At the PBEsol ΔSCF on r2SCAN geometries level, a P atom occupying a C lattice site paired with a Sc atom occupying a Si lattice site in 4H-SiC (4H polytype, charge 0, on the C site with 4 Si at 1.89 Å and the Si site with 4 C at 1.88 to 1.89 Å, atom: Sc with 4 C at 2.08 to 2.38 Å, 1 P at 2.43 Å and 3 Si at 2.68 Å, part of the defect) (remark: such values missed their lab check, which had only other elements) shows a ΔEB(Sc 2p) relative to Sc_Si (q = -1) of -0.02 eV. At the HSE06 ΔSCF on r2SCAN geometries level, Sc on Zr's site next to a vacancy of O in monoclinic ZrO2 [P21/c] (charge +1, on the O site with 3 Zr at 2.05 to 2.16 Å, atom: Sc with 6 O at 2.06 to 2.25 Å, part of the defect) (remark: such values missed their lab check, which had only other elements) shows a ΔEB(Sc 2p) relative to Sc_Zr (q = -1) of 0.42 eV.